Simulation summary

DFT-r2SCAN run on monoclinic Eu₂Y₂Se₅ [C2/m] (remark: the magnetic order is undecided) finished: largest atomic magnetic moment = 6.81 μB, saturation magnetic polarisation Js = 0.63 T, absolute value of the spin polarization at EF = 95 %, energy advantage of parallel spin alignment over the best alternative arrangement = 0.0 meV per magnetic atom
r²SCAN with spin-orbit coupling, self-consistent run on D019 Fe3Ga [P63/mmc] finished: MCA constant K from self-consistent r2SCAN calculations = -0.54 MJ/m³, MAE per magnetic atom (r2SCAN, self-consistent) = -0.055 meV